Task: estimate the r2SCAN+rVV10 result for the reaction O-H* + PH3 → O-PH2* + H2 on a-SiO₂ in the dried state (surface concentration of free OH: 1.4/nm²) with Si sites that are strained and exposed (1.45 nm² surface unit cell) (remark: not checked against measurements; one patch of a glass that a learned potential made; other bonds change too; the slab has a lower form).
Answer: reaction energy (from the separated reactants to the adsorbed products) 0.14 eV, reaction energy (from the separated reactants to the separated products) 0.16 eV and desorption energy of the gaseous product 0.02 eV

Q: What does r2SCAN give for an O atom (bonded to 3 Ga; 2.90 Å from the defect) at interstitial H (charge -1; as H on metal; nearest metals Ga at 1.6 Å, Ga at 2.6 Å, Ga at 3.1 Å, Ga at 3.2 Å and Ga at 3.3 Å) in amorphous In-Ga-O with In:Ga = 1:5 (remark: such values missed their lab check; a learned potential made the glass; usually not the lowest form at this charge)?
A: The quadrupole coupling C_Q of ¹⁷O is 4.58 MHz and the field-gradient asymmetry η is 0.25.

Q: What does r2SCAN give for an O atom (bonded to 2 In, 1 Ga and 1 Zn at 1.91 to 2.28 Å) in amorphous phase of In-Ga-Zn-O with 1:3:6 cation stoichiometry (defect-free, melt-quenched sample 1) (remark: such values missed their lab check; a learned potential made the glass; the sign means little, as η is near 1)?
A: The quadrupole coupling C_Q of ¹⁷O is -2.65 MHz and the field-gradient asymmetry η is 0.94.

Task: estimate the r2SCAN+rVV10 result for the band of the O-H stretch of hydrogen-bonded OH2 bonded to Hf (3 modes per cell) on hydroxylated monoclinic HfO2(-111), with 2.3 terminal OH, 2.3 bridging OH and 2.3 H2O per nm² (1.3 nm² cell) (remark: such values missed their lab check in r2SCAN+rVV10).
Answer: harmonic wavenumber (intensity-weighted mean) 2874 cm-1 and harmonic wavenumber with D in place of H 2096 cm-1

Q: What does r2SCAN ΔSCF on r2SCAN+rVV10 geometries give for a Mo atom (bonded to 6 F, and to Ti of the surface) of intact adsorbed MoF6 on O-terminated TiN(111) (1 ML of O on the sites of the next N layer, with H on one third of the O atoms) (adsorbed at a surface density of 1.08 × 10¹⁴ per cm²) (remark: its lab check passed, but had no case like this; an idealized termination; may be in another magnetic state; its calibration, in a metal, may not carry over; a bond of the surface opens; less sure for a transition metal in a compound)?
A: The core-level Mo 3d5/2 binding energy (from the Fermi level, calibrated to one measured line) is 229.28 eV.

Task: estimate the r2SCAN+rVV10//rev-vdW-DF2 result for Rh(Me-amd) adsorbed on Rh(111) (Me-amd: N,N'-dimethylacetamidinate) (remark: the same calculation in rev-vdW-DF2 missed its lab check; the slab's lower magnetic state isn't used).
Answer: formation energy (against Rh(s), CH4(g), NH3(g) and H2(g)) 4.84 eV

Task: estimate the HSE06 result for Al on Si's site next to N on Si's site in diamond cubic Si in Fd-3m (charge -1, spin 1/2, about Cs symmetry, nucleus: N with 2 Si at 1.79 Å and 1 Al at 1.95 Å, part of the defect, 3.03 Å from the atom with the most spin).
Answer: isotropic ¹⁴N hyperfine coupling a 37.4 MHz, axial ¹⁴N hyperfine coupling b (A∥ = a + 2b) 2.98 MHz, quadrupole coupling eQVzz/h of ¹⁴N -2.06 MHz, field-gradient asymmetry η 0.76, net spin on the atom (in its Voronoi cell) 0.085 electrons and net s spin on the atom (in its PAW sphere) 0.013 electrons

Task: estimate the ωB97M-V/SMD//B3LYP-D4 result for the first transition state in the aqueous cleavage of the Hf-O bond of Hf(OH)3-OHf(OH)3 (a cluster model of HfO2) by H2O2 (keeping its O-O bond) (3 further explicit waters, etchant at 1 mol/L, a path on which the metal first binds the new group; at this point: Hf-O forms).
Answer: Hf-O Wiberg bond order (bond to the leaving group) 0.55, intrinsic atomic orbital charge on the central Hf 1.83 e, intrinsic atomic orbital charge on the leaving O -0.82 e and Hf-O Wiberg bond order (forming bond) 0.04